First-principles data

When the band of the antisymmetric C-H stretch of CH3 bonded to N (the higher in wavenumber of 2 such; 9 modes per cell) at the reacting site after the step Ti(NMe2)4 → Ti(NMe2)3* + NMe2* on Ru(0001) with 0.25 ML of O in hcp hollows, (2×2) (A_cell = 1.0 nm²) is calculated with r²SCAN+rVV10 (remark: such values missed their lab check in r2SCAN+rVV10; the product may have lower forms), the minimum harmonic wavenumber among the band's modes is 3003 cm^-1 and the harmonic vibrational frequency of the band's highest mode is 3090 cm^-1.